DFT results

[RPBE] Mg at the coincidence interface of Cu(111) with C-terminated 3C-SiC(-1-1-1), one solute atom per 0.72 nm², matched at 13:9 surface cells, rotated by 13.9°, SiC strained by -1.4% and -1.4% (remark: the same calculation in r2SCAN missed its lab check; an idealized interface, with no sites tried inside the SiC): ΔW_sep per solute atom (Rice-Wang), solute on the Cu fracture surface, negative for embrittlement = 0.54 eV
[RPBE] platinum at the coincidence-lattice interface of molybdenum (110) with the (0001) face of β-phase Si₃N₄, one solute atom per 1.05 nm², matched at 15:2 surface cells, rotated by 19.5°, Si3N4 strained by 3.6% and 1.5% (remark: the same calculation in r2SCAN missed its lab check; an idealized interface, with no sites tried inside the Si3N4; the fracture surfaces are metastable): ΔW_sep per solute atom (Rice-Wang), solute on the Mo fracture surface, negative for embrittlement = 0.49 eV
[GGA-PBEsol] Co replacing Al at the coincidence interface of RhAl(110) with O-terminated α-quartz SiO₂(0001), one solute atom per 1.25 nm², matched at 10:6 surface cells, rotated by 0°, SiO2 strained by 0.9% and -1.1% (remark: the same calculation in r2SCAN missed its lab check; an idealized interface, with no sites tried inside the SiO2; the partner has distorted; the conductor would break within itself first; the fracture surfaces are metastable; the bare oxygen-rich face may have a lower form): effect of solute on work of separation, per solute atom, Rice-Wang (positive = cohesion-enhancing, negative = embrittling), RhAl-side fracture surface carrying the solute = -0.56 eV
[r²SCAN] Re solute atom at the [11̄0]-axis Σ11 symmetric tilt CSL boundary on the (113) plane of fcc Cu, one solute atom per 0.85 nm² (remark: only its sign was checked against measurements): Rice-Wang ΔW_sep per solute, most favorable free-surface site on either side of the fracture (< 0 embrittling) = -0.04 eV, change in the Griffith work of interfacial separation due to the solute (most stable site on either fracture surface) = -0.01 J m⁻²
[GGA-PBEsol] Ni at the Σ3 (112)[1-10] symmetric tilt grain boundary in fcc Al, one solute atom per 0.78 nm² (remark: only its sign in r2SCAN was checked against measurements; may depend on the cell's size): Rice-Wang ΔW_sep per solute, most favorable free-surface site on either side of the fracture (< 0 embrittling) = 0.60 eV
[RPBE] molybdenum at the coincidence-lattice interface between Rh(111) and the N-terminated (0001̄) face of wurtzite-structure AlN, one solute atom per 0.75 nm², matched at 4:3 surface cells, rotated by 30°, AlN strained by -0.1% and -0.1% (remark: the same calculation in r2SCAN missed its lab check; an idealized interface, with no sites tried inside the AlN; includes a transfer of charge that parted faces wouldn't have): effect of solute on work of separation, per solute atom, Rice-Wang (positive = cohesion-enhancing, negative = embrittling), AlN-side fracture surface carrying the solute = -0.96 eV
[r²SCAN] Mo(Be) Σ3 (112)/[11̄0] symmetric tilt grain boundary, bcc Mo host with Be at the boundary, one solute atom per 0.73 nm² (remark: only its sign was checked against measurements): Rice-Wang change in cleavage work per impurity atom (negative when embrittling), impurity left in place on cleavage = -0.78 eV, change in the Griffith work of interfacial separation due to the solute (solute left at the site where cleavage finds it) = -0.17 J m⁻²
[GGA-PBEsol] P at the coincidence interface of Rh(111) with Ti(0001), one solute atom per 1.00 nm², matched at 16:13 surface cells, rotated by 13.9°, Ti strained by 1.6% and 1.6% (remark: the same calculation in r2SCAN missed its lab check; an idealized interface, with no sites tried inside the Ti; the conductor would break within itself first): ΔW_sep per solute atom (Rice-Wang), solute on the Ti fracture surface, negative for embrittlement = -0.76 eV
[GGA-PBEsol] interstitial C at the Σ5 symmetric tilt grain boundary (310)[001] in Al₃Sc with the L12 (Cu3Au) structure, one solute atom per 1.06 nm² (remark: not checked against measurements): Rice-Wang ΔW_sep per solute, most favorable free-surface site on either side of the fracture (< 0 embrittling) = -0.11 eV
[RPBE] Al substituting for Si at the coincidence interface of tetragonal WSi2(110) with Si-terminated 3C-SiC(111), one solute atom per 0.71 nm², matched at 4:9 surface cells, rotated by 0.2°, SiC strained by -1.7% and -2.5% (remark: the same calculation in r2SCAN missed its lab check; an idealized interface, with no sites tried inside the SiC): effect of solute on work of separation, per solute atom, Rice-Wang (positive = cohesion-enhancing, negative = embrittling), WSi₂-side fracture surface carrying the solute = -0.21 eV
[RPBE] fcc Rh Σ3(111)[11̄0] symmetrical tilt grain boundary with Ag solute, one solute atom per 0.75 nm² (remark: only its sign in r2SCAN was checked against measurements): Rice-Wang ΔW_sep per solute, most favorable free-surface site on either side of the fracture (< 0 embrittling) = -0.96 eV
[rev-vdW-DF2] Ru substituting for Ti at the coincidence interface of C54 TiSi2(001) with two sheets of graphene, one solute atom per 0.59 nm², matched at 1:4 surface cells, rotated by 0.1°, graphene strained by -2.8% and -3.4%, with a the shortest axis and c the longest (remark: the same calculation in r2SCAN missed its lab check; an idealized interface, with no sites tried inside the graphene; the fracture surfaces are metastable): effect of solute on work of separation, per solute atom, Rice-Wang (positive = cohesion-enhancing, negative = embrittling), TiSi₂-side fracture surface carrying the solute = -0.21 eV